Simulation summary

formula; case; theory; remark; result
the aqueous cleavage of the Si-Cl bond of SiH3-Cl by water (helped by HF); 3 further explicit waters, etchant at 1 mol/L, associative path; r²SCAN-D4/SMD//B3LYP-D4; "this method missed its lab check; no saddle was found, so a constrained structure stands in for it"; Gibbs energy of the first transition state relative to the separated reactants (Si-O forms, 25 °C) 27.3 kJ/mol
dissociative attachment process e + SiH3(CF3) → H⁻ + SiH2(CF3) in the gas phase; -; PBE0-D3(BJ)//ωB97X-D3(BJ); not checked against measurements; thermochemical threshold energy at 0 K 3.17 eV
dissociative electron capture by gaseous HNiPr2 to give NiPr2⁻ and atomic hydrogen; parent molecule: diisopropylamine; CCSD(T)//ωB97X-D3(BJ); not checked against measurements; thermochemical threshold energy at 0 K 3.16 eV
the reaction CH3CCH* → CH3CC* + H* on Al-terminated Al3Ti(110); -; rev-vdW-DF2; -; "C-H distance in the transition state (breaking bond) 1.70 Å; magnitude of the transition state's imaginary frequency (rigid slab) 797 cm-1; net Bader charge on the adsorbate in the transition state -2.37 e; zero-point correction to the forward barrier -0.18 eV"